Calculated properties

Crystal; Symmetry; System; Functional; Remark; Result
Ti2N (dititanium nitride); P4_2/mnm, #136; Cl_i diffusion, Cl substitutional on a N site by kick-out in the ground state, highest saddle of [001] migration, Cl coordinated by 8 Ti + 4 N; DFT-r2SCAN; -; "d_min(Cl-Ti) 2.26 Å; d_min(Cl-N) 2.67 Å; distance between the Cl atom and the closest Ti site of the perfect lattice 1.93 Å; site-to-site distance d for the Cl jump 1.51 Å"
short-circuited TiN(111)/wz-Al0.67Sc0.33N(0001)/TiN(111) heterostructure with each electrode terminated by its Ti plane; -; 8 cation planes thick, ordered alloy with zigzag chains of the rarer cation, rock-salt TiN strained to fit the film, abrupt single-domain model, with Al in place of all the outermost cations at its top interface, polarized toward the top interface; LDA on r2SCAN+rVV10 geometries; "not checked against measurements; the electrode is strained by up to 5.6%"; out-of-plane electric field E_z inside the film (negative if antiparallel to P) 5.3 MV/cm
otherwise Cl-passivated Si(001)-(2 × 1) surface; -; reaction F* + H* → HF(g) (recombinative desorption) at the two atoms of one dimer (Si-F and Si-H), 2.36 nm² supercell; r2SCAN+rVV10; -; ZPE correction to the reaction energy, to the separated products -0.04 eV
As vacancy close to the interface between Al2O3 and the As-terminated In0.5Ga0.5As(001) surface; -; interface 1 (Al2O3 on the upper As-terminated (001) face of In0.5Ga0.5As), 9.7 Å into In0.5Ga0.5As, bonded to 2 Ga + 2 In; DFT-r2SCAN; "one site in one model; shallow levels aren't counted"; thermodynamically stable charge state for all Fermi levels in the In0.5Ga0.5As gap 1 e
the reaction Ir(EtCp)(cod)* → Ir(cod)* + (EtCp)* on Ir(211) precovered with 7.7 NH per nm²; -; 1.82 nm² cell, cod: 1,5-cyclooctadiene; harmonic transition-state theory on rev-vdW-DF2; "this method missed its lab check on clean surfaces' barriers; an adsorbed state may be short-lived; the saddle has no imaginary mode on a rigid slab; DFT didn't follow the whole path; may be too fast, as any rise to the separated fragments isn't counted"; "log10 of the forward rate constant in s⁻¹ at 200 °C 0.9; log10 of the forward rate constant in s⁻¹ at 300 °C 3.1; log10 of the forward rate constant in s⁻¹ at 400 °C 4.6"
β-Ga2O3; C2/m; Hf on Ga's site next to Mg on Ga's site, charge +1, spin 1/2, on the Ga site with 6 O at a mean 2.00 Å and the Ga site with 6 O at a mean 2.00 Å, about C1 symmetry; DD-PBE0 on HSE06 geometries; -; "total spin population on the Ga atoms -0.01 electrons; total spin population on the Hf atoms 0.00 electrons; total spin population on the Mg atoms 0.00 electrons; total spin population on the O atoms 1.02 electrons"
amorphous multicomponent oxide with In, Ga and Zn cations in a mole ratio of 10:1:1; -; "In atom (with a share of the trapped electrons; neighbours O at 2.07, 2.14, 2.15 and 2.15 Å; nearest metal In at 2.95 Å; 4.33 Å from the defect) at interstitial H (charge -1; as a hydroxyl; nearest metals In at 2.4 Å, In at 2.5 Å, In at 2.7 Å, In at 2.9 Å and Ga at 3.2 Å)"; r2SCAN ΔSCF; "not checked against measurements; a learned potential made the glass; it may ionize in a larger cell; metals trap two of the electrons, and in HSE06 such forms are almost never as stable as charge +1; includes a lasting rearrangement of the glass; without the cell's charged background, about 0.2 eV higher per unit of positive charge"; In 3d chemical shift in binding energy, referenced to the average of all In sites in the defect-free film 0.00 eV
amorphous HfO2 on amorphous InGa3Zn2O8; -; "Ga vacancy with added 2 H (charge -1; 2.9 Å into the amorphous InGa3Zn2O8 from the interface; nearest its centre are H at 1.0 Å, H at 1.1 Å and O at 1.7 Å) in a stack"; PBEsol on HSE06 geometries; "atoms' shifts narrowly missed their lab check; one small model of the interface; includes a wider rearrangement of the stack"; "initial-state In 3d BE shift due to the defect for the atom with the higher of 2 distinct values 3.5 Å from its center -0.08 eV; defect-induced Ga 2p core-level binding-energy shift without final-state effects, for an individual atom 3.5 Å from the defect centre 0.11 eV; defect-induced O 1s core-level binding-energy shift without final-state effects, for an individual atom 3.6 Å from the defect centre 0.06 eV; defect-induced Zn 2p core-level binding-energy shift without final-state effects, for an individual atom 3.6 Å from the defect centre -0.21 eV; defect-induced O 1s core-level binding-energy shift without final-state effects, for an individual atom 3.8 Å from the defect centre 0.12 eV; defect-induced O 1s core-level binding-energy shift without final-state effects, for an individual atom 3.9 Å from the defect centre -0.39 eV"
ZnInGaO4 (indium gallium zinc oxide); R3m, #160; silver dopant on a zinc site (Ag_Zn), ordered structure, +1 charge state; DFT-r2SCAN; -; distance of the silver atom from its nominal lattice position 0.15 Å
(0001)-oriented β-Si3N4 covered by NH2 and NH species at respective areal densities of 6.0 and 6.0 per nm²; -; etch step (*N)2(*NH)SiBr + H2O(g) → (*N)2(*NH)Si(OH) + HBr(g) (H2O replacing Br), 1.50 nm² surface cell; r2SCAN+rVV10; -; "pre-reaction highest occupied energy level of the slab with respect to vacuum -4.57 eV; slab LUMO energy vs. vacuum before the reaction step -0.64 eV; highest occupied energy level of the slab relative to vacuum after the reaction step and removal of any gaseous product -4.24 eV; E_LUMO − E_vac of the slab (after the step, any gaseous product desorbed) -0.57 eV"
MgO (magnesium oxide); -; gallium-vacancy pair (Ga_Mg–Va_O), charge 0, spin 1/2, about C4v symmetry, nucleus: Mg with 5 O at 2.06 to 2.11 Å, 4.03 Å from the atom with the most spin; PBEsol on HSE06 geometries; -; "²⁵Mg quadrupolar coupling constant C_Q 0.57 MHz; local spin population from Voronoi analysis 0.163 electrons"
formation of MoH(C6H6)(OH)(CO)2 from Mo(C6H6)(CO)2 and H2O by gas-phase oxidative addition; -; -; transition-state theory with Eckart tunneling on PBE0-D3(BJ)//ωB97X-D3(BJ); "the same calculation in ωB97M-V missed its lab check on rates; may be far slower at low pressure"; "log10(k_∞/cm³ molecule⁻¹ s⁻¹) at 100 °C -17.3; log10(k_∞/cm³ molecule⁻¹ s⁻¹) at 200 °C -16.5; log10(k_∞/cm³ molecule⁻¹ s⁻¹) at 300 °C -15.9; log10(k_∞/cm³ molecule⁻¹ s⁻¹) at 400 °C -15.4"
non-crystalline In2O3; -; O atom (bonded to 4 In at 2.11 to 2.34 Å), pristine structure from quench run 6; LAK on r2SCAN geometries; "such values missed their lab check; a learned potential made the glass"; ¹⁷O quadrupole coupling C_Q (eQV_zz/h) 4.07 MHz
low-cristobalite SiO2(101) (single-silanol coverage: 4.9 nm⁻²); -; "band of the Si-O stretch of OH bonded to Si (mixed with the bend of OH bonded to Si; motion of the slab's own bonds; the higher in wavenumber of 2 such; 2 modes per cell) at the reacting site after the step Hf-O-H* + SiMe3(NMe2) → Hf-O-SiMe3* + HNMe2 (earlier: HfCl4 binds at O-H and loses Cl as HCl, then H2O replaces the grafted group's Cl with OH, releasing HCl (three times)), cell area 1.6 nm²"; r2SCAN+rVV10; "not checked against measurements; the product may have lower forms"; IR band intensity per simulation cell (electric field along the surface normal) 180 km/mol
TiB2 (titanium diboride); P6/mmm, #191; added Sn atom, on a B site, having kicked out the B atom; DFT-r2SCAN; -; "Bader charge on Sn -0.38 e; magnetic moment on the Sn atom 0 μ_B; Ω_rel 28.9 Å^3; d_min(Sn-B) 2.05 Å; d_min(Sn-Ti) 2.52 Å"
gallium-doped tetragonal ZrO2 (space group P42/nmc) with Ga on 6.25% of its cation sites and compensating vacancies on 1.56% of its O sites; -; ε_xx = ε_yy = +1% referred to the polar phase's (111) plane, this phase's own lowest-energy orientation, one SQS realization, Zr30Ga2O63; DFT (LDA); the same calculation in r2SCAN+rVV10 missed its lab check; relative energy with respect to the ferroelectric Pca2_1 film -10.1 meV per formula unit
tetragonal (P42/nmc) HfO2 with Al on 6.25% of the cation sites and Nb on 6.25% of the cation sites; -; clamped to the polar phase's (001) plane at +2% biaxial strain, in its own lowest orientation, one quasi-random Hf28Al2Nb2O64 cell; r2SCAN+rVV10; the tetragonal cell is distorted, and is tetragonal only on average; mean bond length at Nb sites 1.992 Å
thermal ALD of Pt on Pt(111) from Pt(CH3)3Cp, then chd; -; doses: 10 Pa for 2 s then 100 Pa for 10 s, with 5 s purges, chd: 1,3-cyclohexadiene; a mean-field microkinetic model on r2SCAN+rVV10//rev-vdW-DF2 (worse than guessing on published processes); "this model missed its lab check; the precursor already loosens a ligand as it lands; the model has no sink for the precursor's carbon, so any that stays limits growth; no growth of Pt; that may be false, as this functional puts deposition too far uphill"; net GPC (Pt, 200 °C) 0.036 atoms/nm²
a-HfO2 with an areal OH density of 6.7 nm⁻²; -; recoil ejection of H from the surface, primary knock-on atom H in the topmost position, 1 H–O bond to the slab, directed along the normal toward vacuum, 1.19 nm² cell, 0 K; DFT-r2SCAN; a learned potential made the glass; "interatomic distance in the H–O bond to the surface before momentum transfer 0.96 Å; Bader charge on the kicked H atom before the kick 0.61 e; average net atomic charge (Bader) per O atom bonded to it before the recoil is applied -1.30 e"
regular Si–Si pair bond in the near-interface region of Si4O5N2 on Si(001); -; 1.0 Å into the Si from interface 1, total charge 0, reaction: Si-Si + H2S → Si-SH + H-Si; DFT-r2SCAN; "one path at one site in one model; not checked against measurements"; "E_a (forward) 1.63 eV; reverse barrier 0.98 eV; reaction energy 0.66 eV"
isolated HF molecule on free-standing 1L h-BN with an 16-atom pyrene-type pore whose 10 rim atoms are each bonded to one H; -; relaxed defect has out-of-plane asymmetry, one face labeled upper, at the transition state for passing through it; r2SCAN+rVV10; within the noise; "ν_harm of the permeant's 4th highest vibration with the membrane immobilised 56 cm⁻¹; ν_harm of the permeant's 5th highest vibration with the membrane immobilised 27 cm⁻¹; imaginary frequency ν_i of the reaction-coordinate mode (fixed membrane) 83 cm⁻¹"
polar orthorhombic (Pca21) HfO2 with Tm on 6.25% of the cation sites and compensating vacancies on 1.56% of the O sites; -; stress-free, one quasi-random Hf30Tm2O63 cell; DFT-r2SCAN; not checked against measurements; "Hill bulk modulus, B_H 215 GPa; Hill shear modulus, G_H 109 GPa"
second transition state of Ti-O bond rupture in Ti(OH)F2-OTi(OH)3, modelling TiO2, by H2O2(aq) keeping its O-O bond; -; "3 further explicit waters, etchant at 1 mol/L, a path on which the metal first binds the new group; at this point: H transfer"; B3LYP-D4/C-PCM; -; "Ti–O(leaving group) distance 1.781 Å; modulus of the imaginary frequency ω_i 617 cm⁻¹"
monoclinic ZrO2(001) ALD starting surface with 7.5 bridging hydroxyls (OH) per nm²; -; reaction O-H* + Ta(NMe2)5 → O-Ta(NMe2)4* + HNMe2 (first ligand exchange), 1.07 nm² surface cell; r2SCAN+rVV10; -; "zero-point correction to E_ads before reaction -0.01 eV; change in zero-point energy from the separated reactants to the separated products 0.04 eV"